At the DFT (r2SCAN) level, tungsten digermanide in I4/mmm (remark: doubtful: it includes the strain energy of another functional's geometry) shows an E_f of 0.1 eV per atom.
At the PET-MAD-S 1.6 (machine-learned potential) level, Mg2YLu3 in C2 shows an E_f of 0.1 eV per atom.
At the DFT (LDA) level, an ultrathin sheet of ordered GaSe0.5S0.5 in R3m (1L nanosheet) (remark: doubtful: it includes the strain energy of another functional's geometry) shows an E_f of -0.6 eV per atom.
At the DFT (r2SCAN) level, TiMoN2 in P-6m2 shows an E_f of -1.2 eV per atom.
At the PW91 level, ordered LiTa0.5Nb0.5O3 in R3 (remark: doubtful: it includes the strain energy of another functional's geometry) shows an E_f of -2.7 eV per atom.
Experimentally, PbSe (Fm-3m) has a formation enthalpy of -25.1 kcal/mol (298 K, hot-zone calorimetry). At the rev-vdW-DF2 level, lead(II) selenide in Cmcm shows an E_f of -0.5 eV per atom.
As measured, TaN (phase not stated) has a formation enthalpy of -252 kJ/mol (298 K). At the DFT (r2SCAN) level, theta-tantalum mononitride (remark: doubtful: it includes the strain energy of another functional's geometry) shows an E_f of -1.3 eV per atom.
According to DFT-PBEsol, BiSbScFeO6 in R3 has an E_f of -1.8 eV per atom.
At the DFT-PBE level, CoAuSi4 in R-3m shows an E_f of -0.1 eV per atom.
According to PET-OMat-S (machine-learned potential), Si4SnGe3 in P-43m has an E_f of 0.1 eV per atom.
According to PET-OMat-S (machine-learned potential), an ultrathin sheet of LiTa2S4 in P-3m1 (1L nanosheet) (remark: doubtful: it includes the strain energy of another functional's geometry) has an E_f of -1.2 eV per atom.
According to MACE-MPA-0+D3(BJ) (machine-learned potential), SnSi3O8 in Immm has an E_f of -2.5 eV per atom.
At the PET-OMAD-S (machine-learned potential) level, CsRbSnI2Br4 in I-4m2 shows an E_f of -1.3 eV per atom.
According to AM05, indium bismuthide in P4/nmm (remark: doubtful: it includes the strain energy of another functional's geometry) has an E_f of 0.0 eV per atom.
According to WC, ordered PtGe0.5Si0.5 in Pmc2_1 (remark: doubtful: it includes the strain energy of another functional's geometry) has an E_f of -0.6 eV per atom.
According to AM05, ordered WGe0.5Si1.5 in Cmmm (remark: doubtful: it includes the strain energy of another functional's geometry) has an E_f of -0.4 eV per atom.
At the RPBE level, SrCdSnH2 in P3m1 shows an E_f of -0.3 eV per atom.
According to DFT-PBEsol, AuAgI2 in R3m has an E_f of -0.2 eV per atom.
At the r2SCAN+rVV10 level, an ultrathin sheet of GeBi2Te4 in R-3m (1L nanosheet) shows an E_f of -0.2 eV per atom.
At the r2SCAN+rVV10 level, ZrPtS2Se2 in Pm (remark: doubtful: it includes the strain energy of another functional's geometry) shows an E_f of -1.0 eV per atom.
At the PET-OMat-S (machine-learned potential) level, Ga2AlAs3 in Imm2 shows an E_f of -0.4 eV per atom.
At the DFT-PBE level, ordered In0.5Ga0.5ScO3 in Cm (remark: doubtful: it includes the strain energy of another functional's geometry) shows an E_f of -2.5 eV per atom.
At the PBE+D3(BJ) level, Bi2Sb6Se5STe6 in Pm shows an E_f of -0.2 eV per atom.
According to PW91, LiFe6Ge4 in R-3m (remark: doubtful: it includes the strain energy of another functional's geometry) has an E_f of -0.2 eV per atom.